DFT results

formula & case & method & remark & structural relaxation energy of the q = +1 state from the atomic positions of the q = 0 state [eV] & SHR in charge state +1, from the geometry of charge state 0 & effective phonon energy ħΩ in charge state +1, along the +1/0 configuration coordinate [meV] & structural relaxation energy of the q = 0 state from the atomic positions of the q = +1 state [eV] & SHR in charge state 0, from the geometry of charge state +1 & effective phonon energy ħΩ in charge state 0, along the +1/0 configuration coordinate [meV] \\
\hline
c-Si & Ta interstitial, net spin 2 μB at charge +1 and 1 μB at charge 0 & r2SCAN meta-GGA & the spin is unsure; such values missed their lab check & 0.07 & 2.9 & 24 & 0.07 & 2.8 & 24 \\